First-principles data

BaCu2ZrSe4 [I222] was studied in r²SCAN+rVV10, where its barium 5p occupation number per atom equals 6.0, its VBM-referenced center of mass of the occupied Ba 5p partial DOS equals -13.44 eV, its copper 3d occupation number per atom equals 9.7, its VBM-referenced center of mass of the occupied Cu 3d partial DOS equals -2.18 eV, its zirconium 4d occupation number per atom equals 2.7 and its selenium 4p occupation number per atom equals 4.8.
Within r²SCAN+rVV10, RbEuPSe4 [No. 11] is found to have a selenium 4p occupation number per atom of 4.6 and a VBM-referenced center of mass of the occupied Se 4p partial DOS of -3.61 eV.
TaRh6In5 [No. 65] was studied in r2SCAN, where its indium 5p occupation number per atom equals 2.1 and its indium 5p band centre (filled states only, Fermi level at zero) equals -4.19 eV.
Within r2SCAN, Y2Mg2Pd3 [No. 12] is found to have an yttrium 4d occupation number per atom of 2.1, an yttrium 4d band centre (filled states only, Fermi level at zero) of -2.24 eV, a palladium 4d occupation number per atom of 9.4 and a palladium 4d band centre (filled states only, Fermi level at zero) of -3.31 eV.